DFT results

At the rev-vdW-DF2//r²SCAN+rVV10 level, the etch step (*N)(*O)2Si(NH2) + HCl(g) → (*O)2SiCl(NH2) + *NH (HCl breaking the Si-N back bond) on amorphous Si2N2O terminated with 1.7 NH2, 3.4 OH and 3.4 NH groups per nm² (Si site with initial bond lengths Si-O 1.63, 1.64 Å and Si-N 1.71, 1.72 Å, breaking the 1.72 Å bond, 1.18 nm² cell) (remark: r2SCAN+rVV10 missed its lab check on barriers; a proton is already shared or passed in the adsorbed state; its edge-sharing tetrahedra may be unusually reactive; one patch of a glass that a learned potential made; one site of one small amorphous model; the surface is metastable, as it has a lower form) shows an activation energy Ea with respect to the adsorbed reactant state of 1.32 eV.